Simulation summary

Formula  Space group  System  Functional  Result
Dy2Fe14Al3  R-3m  (10-11) slab  the study of adsorption in BEEF-vdW (on RPBE's structures)  Bayesian error estimate σ for the adsorption energy of hydrogen (BEEF-vdW) 0.07 eV; Bayesian error estimate σ for the adsorption energy of sulfur (BEEF-vdW) 0.23 eV; BEEF-vdW error estimate for the adsorption energy of hydrogen relative to that of sulfur 0.25 eV
NaFe6Ge6  Immm  (001) slab  the study of adsorption in BEEF-vdW (on RPBE's structures)  Bayesian error estimate σ for the adsorption energy of hydrogen (BEEF-vdW) 0.14 eV; Bayesian error estimate σ for the adsorption energy of nitrogen (BEEF-vdW) 0.24 eV; BEEF-vdW error estimate for the adsorption energy of hydrogen relative to that of nitrogen 0.16 eV
Nb2SnC MAX phase  -  (0001) slab  the study of adsorption in BEEF-vdW (on RPBE's structures)  Bayesian error estimate σ for the adsorption energy of hydrogen (BEEF-vdW) 0.08 eV; Bayesian error estimate for the OH adsorption energy (BEEF-vdW) 0.29 eV; BEEF-vdW ensemble uncertainty in the adsorption energy difference between H and OH 0.24 eV
LiOs2O6  P321  (10-10) slab  the study of adsorption in BEEF-vdW (on RPBE's structures)  Bayesian error estimate σ for the adsorption energy of hydrogen (BEEF-vdW) 0.18 eV; Bayesian error estimate σ for the adsorption energy of sulfur (BEEF-vdW) 0.21 eV; BEEF-vdW error estimate for the adsorption energy of hydrogen relative to that of sulfur 0.15 eV
Mg2Pd5Cu  Pbam  (201) slab, slab: large  the study of adsorption in BEEF-vdW (on RPBE's structures)  Bayesian error estimate σ for the adsorption energy of hydrogen (BEEF-vdW) 0.13 eV; Bayesian error estimate σ for the adsorption energy of sulfur (BEEF-vdW) 0.28 eV; BEEF-vdW error estimate for the adsorption energy of hydrogen relative to that of sulfur 0.18 eV
Zr2TiC3  P-3m1  (10-12) slab  the study of adsorption in BEEF-vdW (on RPBE's structures)  Bayesian error estimate σ for the adsorption energy of hydrogen (BEEF-vdW) 0.12 eV
Ti5VC3  C2/m  (11-1) slab  the study of adsorption in BEEF-vdW (on RPBE's structures)  Bayesian error estimate σ for the adsorption energy of hydrogen (BEEF-vdW) 0.11 eV
Nb5Ge  Cmmm  (010) slab  the study of adsorption in BEEF-vdW (on RPBE's structures)  Bayesian error estimate σ for the adsorption energy of hydrogen (BEEF-vdW) 0.06 eV
C54 TiSi2  Fddd  (111) surface  the study of adsorption in BEEF-vdW (on RPBE's structures)  Bayesian error estimate σ for the adsorption energy of hydrogen (BEEF-vdW) 0.06 eV; Bayesian error estimate for the CO adsorption energy (BEEF-vdW) 0.13 eV; BEEF-vdW ensemble uncertainty in the adsorption energy difference between H and CO 0.10 eV
Mo3CoB3  Cmcm  (130) surface  the study of adsorption in BEEF-vdW (on RPBE's structures)  Bayesian error estimate σ for the adsorption energy of hydrogen (BEEF-vdW) 0.06 eV; Bayesian error estimate for the CO adsorption energy (BEEF-vdW) 0.17 eV; BEEF-vdW ensemble uncertainty in the adsorption energy difference between H and CO 0.14 eV
Fe7Co4Ga  Cmmm  (100) slab, slab: large  the study of adsorption in BEEF-vdW (on RPBE's structures)  Bayesian error estimate σ for the adsorption energy of hydrogen (BEEF-vdW) 0.07 eV; Bayesian error estimate σ for the adsorption energy of chlorine (BEEF-vdW) 0.13 eV; BEEF-vdW error estimate for the adsorption energy of hydrogen relative to that of chlorine 0.14 eV
ZrPt8  I4/mmm  (301) slab  the study of adsorption in BEEF-vdW (on RPBE's structures)  Bayesian error estimate σ for the adsorption energy of hydrogen (BEEF-vdW) 0.07 eV; Bayesian error estimate σ for the adsorption energy of sulfur (BEEF-vdW) 0.25 eV; BEEF-vdW error estimate for the adsorption energy of hydrogen relative to that of sulfur 0.23 eV
TaNb5C6  C2/m  (131) slab  the study of adsorption in BEEF-vdW (on RPBE's structures)  Bayesian error estimate σ for the adsorption energy of hydrogen (BEEF-vdW) 0.16 eV; Bayesian error estimate σ for the adsorption energy of nitrogen (BEEF-vdW) 0.15 eV; BEEF-vdW error estimate for the adsorption energy of hydrogen relative to that of nitrogen 0.19 eV
Cs2Rh3S6  C2/m  (001) surface  the study of adsorption in BEEF-vdW (on RPBE's structures)  Bayesian error estimate σ for the adsorption energy of hydrogen (BEEF-vdW) 0.10 eV; Bayesian error estimate σ for the adsorption energy of sulfur (BEEF-vdW) 0.10 eV; BEEF-vdW error estimate for the adsorption energy of hydrogen relative to that of sulfur 0.08 eV
Zr2Se  Pnnm  (100) slab  the study of adsorption in BEEF-vdW (on RPBE's structures)  Bayesian error estimate σ for the adsorption energy of hydrogen (BEEF-vdW) 0.07 eV
Zr5Ge2As2  Cmce  (100) slab  the study of adsorption in BEEF-vdW (on RPBE's structures)  Bayesian error estimate σ for the adsorption energy of hydrogen (BEEF-vdW) 0.13 eV